Calculated properties

rhombohedral intermetallic Sc₄Ir₃ (R3̄m, no. 166), (0001) slab | r²SCAN | work function φ 2.87 eV
monoclinic intermetallic Li₃SrPd (P2₁/m, no. 11), (101) slab | r²SCAN | work function φ 2.88 eV
monoclinic cobalt zinc boride (Co₃ZnB₂) (C2/m, no. 12), (112̄) slab | r²SCAN | work function φ 4.77 eV
tetragonal yttrium iron germanide (YFe₂Ge₂) (I4/mmm, no. 139), (102) slab | r²SCAN | work function φ 3.81 eV
tetragonal intermetallic TiPt₈ (I4/mmm, no. 139), (411) slab | r²SCAN | work function φ 5.29 eV
monoclinic zirconium nickel phosphide (Zr₂NiP) (P2₁/m, no. 11), (100) slab, nonmagnetic calculation | r²SCAN | work function φ 4.06 eV
rhombohedral intermetallic AgAu (R3̄m, no. 166), (011̄2) slab | r²SCAN | work function φ 4.74 eV
orthorhombic zirconium sulfide (Zr₃S) (Cmcm, no. 63), (023) slab | r²SCAN | work function φ 3.78 eV
hexagonal intermetallic Zr₅Pb₃ (P6₃/mcm, no. 193), (112̄0) slab | r²SCAN | work function φ 4.38 eV
TaCu3 (P4/mmm), (103) surface | r²SCAN | work function φ 4.40 eV
tetragonal intermetallic Ti₂CrRh (P4/mmm, no. 123), (110) slab | r²SCAN | work function φ 4.33 eV
trigonal Fe₂Si (diiron silicide) (P3̄m1, no. 164), (101̄0) slab | r²SCAN | work function φ 4.55 eV